[B3LYP-D4/C-PCM] breaking of the germanium–germanium bond in GeH(OH)2-GeH3 (a molecular model of germanium) by the HF2⁻ anion with the NH4⁺ cation in water, explicit solvation by 3 extra waters, 1 molar etchant in preassociated form, associative channel (remark: this method missed its lab check; ωB97M-V's barriers for Ge and SiGe are far above those from measured etch rates): Gibbs energy rise at 25 °C (between the two points that set ωB97M-V's barrier) = 144.9 kJ/mol
[B3LYP-D4/C-PCM] wet-etch step in which aqueous F⁻ breaks the Si-Cl bond of Si(SiH3)3-Cl (a model cluster for silicon previously etched with a halogen), 1 M etchant, 4 more waters treated explicitly, associative channel (remark: this method missed its lab check; rough, as its top isn't a saddle): Gibbs energy rise at 25 °C (between the two points that set ωB97M-V's barrier) = 38.5 kJ/mol
[B3LYP-D4/C-PCM] scission by aqueous H2PO4⁻ of the Ti–N bond in a Ti(OH)3-NHTi(OH)3 cluster modeling the oxidized surface of titanium nitride, plus 3 explicit H2O, etchant conc. 1 M, route beginning with attachment of the incoming group to the metal (remark: this method missed its lab check; a lower path may exist; another path, with a much lower barrier, may be taken instead; the metal has fewer neighbors than in many solids, so may react far more easily than its film; the metal may hold too few waters; ωB97M-V's barriers on metals are below measured ones; forms with a further bridge, which can be much lower, were left out): Gibbs energy rise at 25 °C (between the two points that set ωB97M-V's barrier) = 32.7 kJ/mol
[B3LYP-D4/C-PCM] Si–N scission in SiCN by F⁻(aq) with NH4⁺(aq) (cluster model: Si(CH3)2(NH2)-NHSiH3), explicit solvation by 3 extra waters, 1 molar etchant in preassociated form, associative channel (remark: this method missed its lab check; ωB97M-V's Si-N barriers are far below those from measured etch rates): Gibbs energy rise at 25 °C (between the two points that set ωB97M-V's barrier) = 82.2 kJ/mol
[B3LYP-D4/C-PCM] HCl attack on Ge(OH)3-Cl with Ge–Cl cleavage in water, explicit solvation by 3 extra waters, 1 molar etchant in preassociated form, associative channel (remark: this method missed its lab check): Gibbs energy rise at 25 °C (between the two points that set ωB97M-V's barrier) = 19.6 kJ/mol
[B3LYP-D4/C-PCM] the aqueous oxidation of the Si-H bond of SiH3-H by H2O2 with NH3, 3 further explicit waters, etchant at 1 mol/L, its parts already together, multistep oxidation (remark: this method missed its lab check): Gibbs energy rise at 25 °C (between the two points that set ωB97M-V's barrier) = 107.1 kJ/mol
[B3LYP-D4/C-PCM] Si(SiH3)3–Cl + HF reaction in water (Si–Cl cleavage, cluster model of Si following a halogen etch), microsolvated with 1 extra H2O, 1 mol·L⁻¹ etchant, associative (via adduct) (remark: this method missed its lab check): Gibbs energy rise at 25 °C (between the two points that set ωB97M-V's barrier) = 59.9 kJ/mol
[B3LYP-D4/C-PCM] H3PO4 attack on the phosphosilicate glass (PSG) model cluster PO(OH)2-OPO(OH)2 in water with rupture of the P–O bond, 1 M etchant, 3 more waters treated explicitly, associative channel (remark: this method missed its lab check): Gibbs energy rise at 25 °C (between the two points that set ωB97M-V's barrier) = 118.4 kJ/mol